DFT results

Within DFT (PBE), TaRe2Mo2P5 [Amm2] (at 2.5 GPa) is found to have an a of 3.171 Å, a b-axis lattice constant of 3.255 Å, a lattice parameter c of 28.16 Å, a mass per unit volume of 10.29 g/cc, a nearest-neighbor distance averaged over all atoms of 2.451 Å and a minimum first-shell coordination distance d_min of Ta of 2.488 Å.

Within DFT (PBEsol), matlockite-type SrFCl [P4/nmm] is found to have an a of 4.092 Å, a lattice parameter c of 6.916 Å, a mass per unit volume of 4.075 g/cc, a nearest-neighbor distance averaged over all atoms of 2.669 Å, a minimum first-shell coordination distance d_min of Cl of 3.054 Å and a longest center-to-vertex distance in the Cl coordination polyhedron of 3.508 Å. As measured, it has a = 4.129 Å (PbFCl type).